Crystal; Symmetry; System; Theory; Result
B2 W0.5Mo0.5; -; vanadium-on-tungsten substitution, substitution level 1/16; PET-OMAD-S (machine-learned potential); energy of substitution -0.4 eV
hexagonal Sc3Ga(10-10) surface; P63/mmc; film thickness 10.7 Å; MS0; workfunction 3.2 eV
monoclinic W4Mo3(110) surface; C2/m; film thickness 4.3 Å; HSE06; electronic density of states near the Fermi level (within about 0.2 eV) 0.723 states/eV per atom
trigonal MnFeCoNi(11-20) surface; P3m1; film thickness 6.1 Å; HSE06; "electronic density of states near the Fermi level (within about 0.2 eV) 0.274 states/eV per atom; spin polarization near the Fermi level -10.04 %; largest on-site spin moment 4.226 μ_B"